{"compound": "clean (2×2) adatom-reconstructed Si(111) surface, with rest atoms, after uptake of 11.7 I atoms/nm²", "system": "reaction HI(g) → I(surface) + 1/2 H2(g), A = 1.53 nm² per surface cell", "method": "HSE06//r2SCAN+rVV10", "remark": "r2SCAN+rVV10 missed its lab check on metals; a rebuilt layer, which a real surface needn't reach", "cumulative average reaction energy up to this coverage, starting from zero [eV]": -0.83}
{"compound": "initially clean m-ZrO₂(001) after O → 2 F exchange at 11.2 O/nm² (rearranged structure)", "system": "reaction O(surface) + 2 HF(g) → 2 F(surface) + H2O(g), A = 1.07 nm² per surface cell", "method": "rev-vdW-DF2//r2SCAN+rVV10", "remark": "not checked against measurements; a rebuilt layer, which a real surface needn't reach", "cumulative average reaction energy up to this coverage, starting from zero [eV]": -1.72, "avg. reaction energy, initial coverage 8.4 nm⁻², final coverage as stated [eV]": -1.32}
{"compound": "restructured form of adsorbate-free C54-TiSi₂(001) after adsorbing 7.7 F per nm²", "system": "reaction 1/2 F2(g) → F(surface), A = 1.57 nm² per surface cell", "method": "rev-vdW-DF2//r2SCAN+rVV10", "remark": "not checked against measurements; a rebuilt layer, which a real surface needn't reach", "cumulative average reaction energy up to this coverage, starting from zero [eV]": -4.22, "avg. reaction energy, initial coverage 5.1 nm⁻², final coverage as stated [eV]": -3.76}
{"compound": "initially unpassivated, dimerized germanium (100) in the buckled p(2×2) structure, after adsorbing 1.6 iodine atoms per nm²", "system": "reaction 1/2 I2(g) → I(surface), A = 1.28 nm² per surface cell", "method": "RPBE//r2SCAN+rVV10", "remark": "r2SCAN+rVV10 missed its lab check on metals", "cumulative average reaction energy up to this coverage, starting from zero [eV]": -1.19}
{"compound": "Au(100) surface carrying 23.8 adsorbed fluorine atoms per nm², with no termination before adsorption", "system": "reaction HF(g) → F(surface) + 1/2 H2(g), A = 1.34 nm² per surface cell", "method": "r2SCAN+rVV10", "remark": "this method missed its lab check; a rebuilt layer, which a real surface needn't reach", "cumulative average reaction energy up to this coverage, starting from zero [eV]": 1.04}
{"compound": "hydroxylated α-Al2O3(1-102), with 4.1 terminal OH and 4.1 bridging OH per nm², after adsorbing 3.3 HF per nm²", "system": "reaction HF(g) → HF(surface, split or whole), A = 1.22 nm² per surface cell", "method": "RPBE//r2SCAN+rVV10", "remark": "not checked against measurements; the starting surface has a lower form", "cumulative average reaction energy up to this coverage, starting from zero [eV]": -1.70, "avg. reaction energy, initial coverage 1.6 nm⁻², final coverage as stated [eV]": -1.59}
{"compound": "Nb(110) surface carrying 13.0 adsorbed nitrogen atoms per nm², with no termination before adsorption", "system": "reaction 1/2 N2(g) → N(surface), A = 0.92 nm² per surface cell", "method": "rev-vdW-DF2//r2SCAN+rVV10", "remark": "r2SCAN+rVV10 missed its lab check; a rebuilt layer, which a real surface needn't reach", "cumulative average reaction energy up to this coverage, starting from zero [eV]": -2.62, "avg. reaction energy, initial coverage 9.8 nm⁻², final coverage as stated [eV]": -2.54}
{"compound": "initially bare Rh(111), after adsorbing 12.1 S per nm²", "system": "reaction S(g) → S(surface), 0.75 nm² cell", "method": "RPBE//r2SCAN+rVV10", "remark": "r2SCAN+rVV10 missed its lab check; a rebuilt layer, which a real surface needn't reach; r2SCAN+rVV10's magnetism here may be an artefact", "cumulative average reaction energy up to this coverage, starting from zero [eV]": -3.87}
{"compound": "low-quartz SiO₂(0001), initially bare with surface Si-O-Si linkages, after 1.4 O per square nanometer are each substituted with 2 Cl", "system": "reaction O(surface) + 2 HCl(g) → 2 Cl(surface) + H2O(g), A = 1.44 nm² per surface cell", "method": "RPBE//r2SCAN+rVV10", "remark": "not checked against measurements; a rebuilt layer, which a real surface needn't reach", "cumulative average reaction energy up to this coverage, starting from zero [eV]": -0.18, "avg. reaction energy, initial coverage 0.7 nm⁻², final coverage as stated [eV]": 0.28}
{"compound": "initially bare GaN(10-10), after replacing 2 N by 3 O at 6.1 places per nm²", "system": "reaction 2 N(surface) + 3/2 O2(g) → 3 O(surface) + N2(g), A = 0.99 nm² per surface cell", "method": "RPBE//r2SCAN+rVV10", "remark": "not checked against measurements", "cumulative average reaction energy up to this coverage, starting from zero [eV]": -7.86}
{"compound": "restructured, hydroxylated tetragonal-phase SrTiO₃(001) slab, SrO-terminated, with OH bridging pairs of Sr and lattice OH, 1.7 OH per square nanometre swapped for Br", "system": "reaction OH(surface) + 1/2 Br2(g) → Br(surface) + 1/2 O2(g) + 1/2 H2(g), A = 1.21 nm² per surface cell", "method": "rev-vdW-DF2//r2SCAN+rVV10", "remark": "not checked against measurements", "cumulative average reaction energy up to this coverage, starting from zero [eV]": 0.90}